The band of the Si-O stretch of OH bonded to Hf and Si (mixed with the torsion of OH bonded to Si; 2 modes per cell) at the reacting site before the step Hf-O-H* + ZrCl4 → Hf-O-ZrCl3* + HCl (earlier: HfCl4 binds at O-H and loses Cl as HCl, then H2O replaces the grafted group's Cl with OH, releasing HCl (three times)) on α-cristobalite SiO2(101) slab bearing 4.9 single silanols (≡Si-OH) per square nanometer of surface (supercell cross-section 1.6 nm²) was studied in rev-vdW-DF2, where its mean bond distance of the stretching bonds equals 1.682 Å.